{"compound": "perovskite YGaO3", "system": "silver at an interstitial site (Ag_i)", "method": "r2SCAN, against HSE06's band edges", "defect's donor level, below the conduction-band bottom [eV]": 0.84, "defect's acceptor level, above the valence-band top [eV]": 4.97, "defect's deepest level, from the nearer band edge [eV]": 1.86}
{"compound": "Cr2Rh4C", "space_group": "P-3m1", "method": "r2SCAN meta-GGA", "density [g/cm³]": 10.44, "energy above competing phases [meV/atom]": 126, "cohesive energy [eV/atom]": 5.20, "states at Fermi level [per eV per atom]": 0.87}
{"compound": "BiFe7(PO4)8", "space_group": "P1", "method": "r2SCAN+U", "formation energy [eV per atom]": -2.15}
{"compound": "Mn2Al3", "space_group": "P4_132", "method": "r2SCAN meta-GGA", "shear modulus [GPa]": 62, "Young's modulus [GPa]": 149}
{"compound": "C8O4Se2", "space_group": "Pnnm", "system": "(110) surface", "method": "r2SCAN+rVV10", "surface energy [J/m²]": 0.15}
{"compound": "MgGa2Te4", "space_group": "I-4", "method": "DD-r2SCANH with spin-orbit coupling", "calculated band gap [eV]": 2.21}
{"compound": "Mg3Au2Zn", "space_group": "Cmmm", "method": "r2SCAN meta-GGA", "density [g/cm³]": 8.45, "cohesive energy [eV/atom]": 2.69, "states at Fermi level [per eV per atom]": 0.27}
{"compound": "BaCa7Sn16O40", "space_group": "Cm", "system": "spin-paired calculation", "method": "HSE06 hybrid DFT", "formation energy [eV per atom]": -1.96}
{"compound": "cubic Laves phase lanthanum dialuminide(100) surface", "space_group": "Fd-3m", "method": "r2SCAN meta-GGA", "work function [eV]": 3.15}
{"compound": "ZnSn(BO3)2", "space_group": "R-3", "method": "r2SCAN (on a learned potential's structures, which DFT didn't relax again where its forces were small, with any size correction from that potential's own relaxations)", "migration barrier for interstitial Cu along the easiest path [eV]": 0.538}
{"compound": "ZrCuGe(101) surface", "space_group": "Pnma", "method": "DFT (PBEsol)", "surface energy [J/m²]": 1.92}
{"compound": "L10 MnIr(100) surface", "space_group": "P4/mmm", "method": "r2SCAN meta-GGA", "surface energy [J/m²]": 2.67}